LuAuSi (space group P-6m2), holes by HSE06 + SOC => Seebeck coefficient at 600 K (doping 1e+18 per cm³) -15 μV/K, Seebeck coefficient at 600 K (doping 1e+19 per cm³) -15 μV/K, Seebeck coefficient at 600 K (doping 1e+20 per cm³) -12 μV/K, Seebeck coefficient at 600 K (doping 1e+21 per cm³) 6 μV/K
Ba₆Nb₂O₁₁ (space group P1) by r²SCAN (remark: signs depend on the cell's orientation) => second-harmonic coefficient (d32) -0.16 pm/V, second-harmonic coefficient (d31) 0.13 pm/V, second-harmonic coefficient (d14) -0.05 pm/V, second-harmonic coefficient (d33) -0.01 pm/V
gold monofluoride (space group P2₁/m), free carriers (electrons) by r2SCAN + SOC (remark: The undoped crystal's own electrons and holes change the coefficient by 10 μV/K or more up to 10²⁰ per cm³ at 300 K, up to 10²¹ at 600 K and up to 10²¹ at 900 K, and the second set's often at heavier doping and lower temperature too. Those values, of which some even have their sign reversed, hang on the overlap, and on giving electrons and holes the same relaxation time. r2SCAN can close a real gap. HSE06 gives these bands a gap of 0.23 eV) => highest power factor over relaxation time (300 K) 11 ×10¹⁰ W/(m K² s), highest power factor over relaxation time (600 K) 27 ×10¹⁰ W/(m K² s), highest power factor over relaxation time (900 K) 26 ×10¹⁰ W/(m K² s)
Ca₆RuO₈ (space group Fm3̄m) by r²SCAN (remark: without LO-TO splitting) => highest zone-center phonon frequency 567 cm-1